Simulation summary

Compound & System & Functional & Remark & Initial-state O 1s BE with the defect minus that without it, for one atom 3.4 Å from the defect center [eV] & Initial-state Hf 4f BE with the defect minus that without it, for one atom 3.4 Å from the defect center [eV] \\
\hline
m-HfO₂(001) on a-SiO₂ & interstitial H (charge +1; 0.5 Å into the amorphous SiO2 from the interface; nearest its centre are H at 0.0 Å, O at 1.0 Å and O at 2.2 Å) in a stack & PBEsol on HSE06 geometries & atoms' shifts narrowly missed their lab check; one small model of the interface & 0.34 & 0.33 \\